Simulation summary

Crystal, Case, Method, Remark, d_min(Si-O) at the Si solute [Å], d_min(Si-Cu) at the Si solute [Å], net atomic charge of the Si solute (Bader) [e], Voronoi volume of the Si solute [Å^3]
Si segregant at the Al-terminated Cu(111)/α-Al₂O₃(0001) coincidence interface, "most stable site, solute coverage 1 atom per 0.72 nm², 13:4 coincidence cell, 13.9° rotation, Al₂O₃ strained -4.2% and -4.2%", r2SCAN, "an idealized interface, with no sites tried inside the Al2O3", 1.72, 2.24, 2.01, 9.7